Relaxed structures from a DFT study of the etch step (*O)3Si(OH) + HF(g) + HF(g) → (*O)2SiF(OH) + *OH + HF(g) (HF breaking the Si-O back bond, with a second HF as the proton's relay) on amorphous SiO2 with 1.4 free OH per nm²

They can include metastable forms, forms that only their symmetry keeps from distorting, and reference structures, such as a clean host or a free molecule. Many lattices were held, and may come from another functional. Learned potentials proposed many of the starting structures, and made any amorphous part.

A slab (2 F, 10 H, 58 O and 29 Si atoms), relaxed in r2SCAN+rVV10 with the first 34 atoms held:
99
Lattice="12.0481 0 0 -0.1842 12.0409 0 0 0 27.5" pbc="T T F"
H 6.495 8.504 6
H 1.397 2.37 6.221
H 5.891 4.253 6.189
H 11.44 11.547 6.235
O 0.269 11.591 6.618
O 0.771 2.226 6.933
O 8.161 3.645 7.092
H 10.633 4.226 7.212
Si 6.606 3.958 7.436
Si 6.571 8.685 7.449
Si 0.771 0.764 7.654
O 7.192 10.182 7.743
H 2.94 4.14 7.884
Si 9.444 3.98 8.027
O 5.941 2.668 8.148
O 7.549 7.546 8.092
O 5.076 8.57 8.086
O 2.237 0.405 8.21
O 6.488 5.182 8.481
O 9.145 0.083 8.704
O 11.695 0.874 8.784
O 9.067 5.368 8.81
O 3.884 10.753 8.875
O 9.703 2.679 8.951
Si 7.654 6.183 8.968
Si 7.948 10.878 9
Si 3.326 0.06 9.347
Si 10.2 1.178 9.301
Si 4.285 9.267 9.312
O 8.806 9.659 9.647
O 2.968 8.441 9.835
O 6.863 11.426 10.101
O 5.329 9.28 10.562
O 2.308 11.819 10.685
Si 3.014 4.276 9.36
O 3.09 5.872 9.523
Si 5.362 2.487 9.629
O 4.485 1.138 9.655
O 4.374 3.692 10.023
O 1.787 3.607 10.209
O 6.689 2.568 10.537
O 7.367 6.417 10.542
Si 2.879 7.033 10.595
O 10.403 1.051 10.88
O 1.417 6.78 11.262
Si 9.159 9.515 11.252
O 10.629 10.065 11.607
O 9.177 3.208 11.698
O 4.108 7.113 11.662
Si 7.111 11.611 11.694
Si 7.703 2.531 11.772
O 11.81 3.122 11.822
Si 1.367 3.275 11.752
O 9.023 7.988 11.768
O 8.079 0.96 11.998
Si 10.474 2.231 11.99
Si 7.726 7.034 11.988
Si 5.045 8.425 11.954
O 8.056 10.37 12.085
Si 2.033 0.253 12.174
O 2.079 1.896 12.255
O 6.463 7.911 12.521
O 0.337 11.819 12.491
O 1.764 4.587 12.679
Si 1.196 6.125 12.727
O 5.844 11.786 12.693
O 6.93 3.133 13.033
O 4.282 9.354 13.02
Si 11.32 10.68 12.953
O 8.039 5.915 13.11
O 11.712 6.067 13.292
O 2.837 11.615 13.274
O 10.436 1.503 13.407
O 0.177 9.457 13.566
O 1.927 7.227 13.7
Si 3.608 10.406 14.045
O 10.154 11.19 13.968
Si 6.291 0.029 14.32
Si 9.404 0.537 14.334
Si 1.182 8.515 14.408
O 7.721 11.719 14.529
Si 7.305 2.758 14.571
Si 8.15 5.722 14.725
O 6.134 1.591 14.866
O 8.671 1.989 14.866
Si 11.326 6.284 14.865
O 2.444 9.505 14.866
O 4.856 11.121 14.899
O 9.742 6.055 15.076
O 7.562 4.263 15.204
O 0.084 7.645 15.368
H 7.406 7.713 15.425
O 7.241 6.775 15.55
O 11.94 5.006 15.763
F 10.354 0.679 15.904
H 10.593 1.658 16.097
H 11.362 3.706 16.122
H 0.806 5.084 16.055
F 11.064 2.846 16.545

A slab (1 F, 9 H, 58 O and 29 Si atoms), relaxed in r2SCAN+rVV10 with the first 34 atoms held:
97
Lattice="12.0481 0 0 -0.1842 12.0409 0 0 0 27.5" pbc="T T F"
H 6.495 8.504 6
H 1.397 2.37 6.221
H 5.891 4.253 6.189
H 11.44 11.547 6.235
O 0.269 11.591 6.618
O 0.771 2.226 6.933
O 8.161 3.645 7.092
H 10.633 4.226 7.212
Si 6.606 3.958 7.436
Si 6.571 8.685 7.449
Si 0.771 0.764 7.654
O 7.192 10.182 7.743
H 2.94 4.14 7.884
Si 9.444 3.98 8.027
O 5.941 2.668 8.148
O 7.549 7.546 8.092
O 5.076 8.57 8.086
O 2.237 0.405 8.21
O 6.488 5.182 8.481
O 9.145 0.083 8.704
O 11.695 0.874 8.784
O 9.067 5.368 8.81
O 3.884 10.753 8.875
O 9.703 2.679 8.951
Si 7.654 6.183 8.968
Si 7.948 10.878 9
Si 3.326 0.06 9.347
Si 10.2 1.178 9.301
Si 4.285 9.267 9.312
O 8.806 9.659 9.647
O 2.968 8.441 9.835
O 6.863 11.426 10.101
O 5.329 9.28 10.562
O 2.308 11.819 10.685
Si 2.955 4.301 9.367
O 4.472 1.151 9.648
Si 5.326 2.513 9.627
O 2.98 5.891 9.579
O 4.327 3.715 9.998
O 1.731 3.643 10.225
O 7.333 6.417 10.535
O 6.584 2.617 10.63
Si 2.84 7.065 10.652
O 10.469 1.095 10.875
Si 9.118 9.482 11.291
O 1.417 6.924 11.411
O 9.131 3.247 11.544
Si 7.713 2.49 11.749
O 4.097 7.121 11.688
Si 7.089 11.599 11.676
Si 1.326 3.362 11.785
O 8.973 7.943 11.789
O 10.54 10.071 11.819
O 8.129 0.918 11.863
Si 10.434 2.324 11.927
O 11.765 3.215 11.872
Si 5.039 8.432 11.942
Si 7.659 6.994 12.008
O 7.973 10.32 12.085
Si 2.029 0.306 12.163
O 2.012 1.947 12.237
O 6.437 7.924 12.538
O 0.359 11.802 12.544
O 5.804 11.877 12.627
O 1.73 4.677 12.703
Si 1.11 6.207 12.84
O 4.272 9.433 12.922
O 7.806 5.819 13.108
Si 11.327 10.718 13.104
O 7.147 2.914 13.169
O 11.583 6.043 13.185
O 2.917 11.756 13.233
O 10.221 1.624 13.348
O 0.138 9.537 13.832
O 1.698 7.289 13.934
Si 3.681 10.515 13.951
Si 9.313 0.569 14.227
O 10.244 11.374 14.182
Si 6.279 0.013 14.257
O 7.71 11.704 14.316
Si 10.864 6.052 14.646
Si 1.305 8.724 14.623
Si 7.341 2.577 14.747
O 9.625 5.034 14.714
Si 8.036 5.396 14.682
F 10.249 7.523 14.812
O 2.594 9.689 14.826
O 4.926 11.091 14.859
O 6.132 1.481 14.967
O 8.712 1.794 15.203
O 7.275 4.088 15.322
H 7.902 7.479 15.461
O 7.582 6.596 15.663
O 11.881 5.714 15.841
O 0.776 8.297 16.108
H 0.346 6.472 16.166
H 0.205 8.909 16.578
